First-principles data

Crystal	Symmetry	System	Method	Result	expt.
PtPd2Ni5Si8	Pm	-1.5% biaxial strain in the (100) plane	PET-OMat-S (machine-learned potential)	V/N 13 A^3/atom	-
SnZnS2	P-6m2	on the lattice of PbZnS2	rVV10	theoretical bandgap 0.5 eV	-
GeSiO4	P-421m	-	PBE0@PBE	theoretical bandgap 5.7 eV	-
Ba3Zr2S4Te3	I4mm	-	MACE-MPA-0 (machine-learned potential)	ΔH_f -1.5 eV atom⁻¹	-
Hf3S4Se2	P-3m1	P-3m1 order with 17% unlike pairs	PBE+D3(BJ)	a 3.637 Å; unit-cell parameter c 17.60 Å; mass per unit volume 6.768 g/cm³; mean nearest-neighbor separation 2.579 Å	-
zinc-blende CdTe	-	-2.4% uniaxial strain along [111]	PW91	theoretical bandgap 0.6 eV	unstrained CdTe (sphalerite, F-43m): band gap 1.5 eV (at Γ)
CoMgF4	Cmmm	-	LAK	maximum spin magnetic moment on a single atom 2.787 Bohr magnetons	-
In2GaAl2Sb5	Cm	-1.5% biaxial strain in the (001) plane	r²SCAN	a 14.59 Å; unit-cell edge length b 4.400 Å; unit-cell parameter c 10.97 Å; mass per unit volume 5.158 g/cm³; mean nearest-neighbor separation 2.685 Å; minimum first-shell distance around Al 2.650 Å	-